First-principles data

Rb4ZnBi2 (C2221)
functional: r²SCAN+rVV10
ρ_calc: 4.43 g cm⁻³
energy relative to competing phases: -41 meV per atom
cohesion energy: 1.91 eV/atom

cubic Cs2SrPb (#225)
functional: r²SCAN+rVV10
net magnetization: 0.00 μB/atom

cubic NaBa4Bi3O12 (#229)
functional: DFT (r2SCAN)
O2 release energy: 1.61 eV per molecule
relative mass loss Δm/m0 for the first O2 release step: 1.3 %

Gd2NiSi2 (Cmcm)
functional: DFT (r2SCAN)
largest site-resolved magnetic moment: 7.18 μB
magnetisation μ0M: 1.71 T
unsigned degree of spin polarisation at EF: 27 %
FM stabilisation energy against the most favourable competing order: 6 meV per magnetic atom

K2CoVF6 (Fm-3m)
functional: r²SCAN+U
enthalpy of formation: -2.88 eV/atom

Heusler Fe2TiSb, j: 0.4, double counting: fixed, kelvin: 600
functional: PBEsol+DMFT at 600 K with J = 0.4 eV and a fixed double counting, paramagnetic
DMFT bandgap Eg in the PM phase: 0.0 eV
DMFT mass enhancement: 1.8
γ_DMFT per f.u.: 38.9 mJ/(mol K²)
maximum persistent local moment μ_loc (one Cartesian component, paramagnetic DMFT): 0.5 μB
maximum root-mean-square z component of the instantaneous local moment in DMFT: 1.60 μB

monoclinic FrInSe2 (#15)
functional: r²SCANh
atomic volume: 39.6 Å³ per atom

PbV2O5 (Pmmn)
functional: r²SCAN+rVV10
ρ_calc: 6.29 g cm⁻³
energy relative to competing phases: 12 meV per atom
cohesion energy: 5.78 eV/atom